Computed values

Calculations on RaSr2PdO5 (radium strontium palladium oxide) in Immm (+1.6% uniaxial strain along [010]) with PET-MAD-S 1.6 (machine-learned potential) yield an atomic volume of 15.8 Å3/atom.
With DFT (PBEsol), we obtain for Al7NP6 in I-4m2 a conduction-band effective mass of 0.42 m_0.
Calculations on V5NiSi2 (vanadium nickel silicide) in P-4m2 with r²SCAN-L (remark: doubtful: it includes the strain energy of another functional's geometry) yield an enthalpy of formation of -0.40 eV per atom.
With MACE-MPA-0 (machine-learned potential), we obtain for Zr4MoN5 (zirconium molybdenum nitride) in R-3m an atomic volume of 11.9 Å3/atom.
Calculations on intermetallic RuBi2 in Fm-3m with DFT (PBEsol) yield a lowest optical-branch frequency at the BZ center (negative for an imaginary mode) of 111.5 cm⁻¹.
With DFT (r2SCAN), we obtain for C4H6N6O3 in C2/c (+2.4% biaxial strain in the (001) plane, other dimensions held) a hole conductivity effective mass (directional harmonic mean) of 4.442 m_0.
With evGW0@r²SCAN, we obtain for Ag3CuHg2S8Si2 in P1 (at 1 GPa) a computed energy gap of 1.39 eV.
With DFT (PBEsol), we obtain for In3N2Sb in P31m (+2% uniaxial strain along [0001]) an atomic volume of 20.8 Å3/atom.
With DFT (PBEsol), we obtain for Zn2SeTe in Cm an atomic volume of 25.1 Å3/atom.
Calculations on ScInGaNiO6 in R3 with DFT (PBEsol) yield a magnetization M of 0.10 μ_B/atom.
Calculations on Kr in P63/mmc (-1% uniaxial strain along [1-100]) with DFT (LDA) yield a lowest optical-branch frequency at the BZ center (negative for an imaginary mode) of 29.48 cm⁻¹.
With HSE06@PBE, we obtain for a two-dimensional (2D) nanosheet of SnS2 (tin sulfide) an EA of 4.93 eV.
Calculations on HfWN2 (hafnium tungsten nitride) in P-6 with DFT (LDA) yield a DOS within ~0.4 eV of E_F of 0.157 states/eV per atom.
Calculations on CS14 in R-3m (at 1.5 GPa) with rev-vdW-DF2 yield a computed minimum direct band gap of 2.279 eV.
With DFT (r2SCAN), we obtain for ScZrP2 (scandium zirconium phosphide) in R-3m (-1.2% uniaxial strain along [0001]) an avg. transverse strain ε_T of 0.360 %.
Calculations on TiNi5 in F-43m with EAM (force field) yield a lowest optical-branch frequency at the BZ center (negative for an imaginary mode) of 29.05 cm⁻¹.